DD-r2SCANH run on BaMg2As2O8 [R-3, no. 148], P = 4.5 GPa finished: calculated energy band gap = 7.64 eV
r2SCAN+rVV10 run on ordered VCoSi0.25Ge0.75 [P-43m, no. 215], P = 4 GPa finished: calculated energy band gap = 0.86 eV